Computed values

We ran DFT-r2SCAN on rhombohedral Y3ScO6 (#146) and found that its magnetization M is 0.0 μB per atom. We ran optB86b-vdW on orthorhombic CuBi (#51) and found that its magnetization M is 0.0 μB per atom. We ran DFT-r2SCAN on trigonal CuTiS2 (#156) and found that its magnetization M is 0.2 μB per atom. We ran DFT-r2SCAN on orthorhombic SrGePN3 (#40) and found that its magnetization M is 0.0 μB per atom. When monoclinic NiSc2O5 (#11) is calculated with r²SCAN+U, the magnetization M is 0.0 μB per atom. We ran r²SCAN+rVV10 on AgAu(OH)2 (Pnnm) and found that its magnetization M is 0.0 μB per atom. We ran r²SCAN+rVV10 on Ba2AgSb (Fm-3m) and found that its magnetization M is 0.0 μB per atom. When tetragonal Nd2V3O10 (#139) is calculated with DFT-r2SCAN (remark: 4f moments left out; the magnetic order is undecided), the magnetization M is 0.0 μB per atom. We ran DFT-r2SCAN on Ba4CuInBi4 (Pmmm) and found that its magnetization M is 0.0 μB per atom. When Mn2Ni3Si3 (Im-3m) is calculated with DFT-r2SCAN (remark: the magnetic order is undecided), the magnetization M is 0.0 μB per atom. When orthorhombic Fe2RuP4 (#31) is calculated with r²SCAN+rVV10, the magnetization M is 0.0 μB per atom. When hexagonal Mg2V3O8 (#186) is calculated with DFT-HSE06 (remark: the magnetic order is undecided), the magnetization M is 0.2 μB per atom. We ran r²SCAN+U+rVV10 on trigonal Ni2Fe2O3(SeO3)2 (#150) and found that its magnetization M is 0.0 μB per atom. We ran DFT-r2SCAN on trigonal K2LiSb3O9 (#147) and found that its magnetization M is 0.0 μB per atom. We ran r²SCAN+U on Fe2TcO5 (C2/c) and found that its magnetization M is 0.0 μB per atom. We ran r²SCAN+U on orthorhombic FePtInO5 (#55) and found that its magnetization M is 0.0 μB per atom.